Calculations on an As vacancy with added O near the interface of Al2O3 on cation-terminated In0.5Ga0.5As(001) (2.0 Å into the In0.5Ga0.5As from interface 1, the upper cation-terminated (001) face of In0.5Ga0.5As against Al2O3) with DFT-HSE06 (remark: one site in one model; this method missed its lab check) yield an isotropic In-115 hyperfine coupling of the atom with the most spin (charge state 0) of 6593.3 MHz.

Calculations on an As vacancy with added F near the interface of Al2O3 on In-terminated InAs(001) (2.0 Å into the InAs from interface 1, the upper cation-terminated (001) face of InAs against Al2O3) with DFT-HSE06 (remark: one site in one model; its depth differs with its charge; this method missed its lab check) yield an isotropic In-115 hyperfine coupling of the atom with the most spin (charge state +1) of 7832.8 MHz.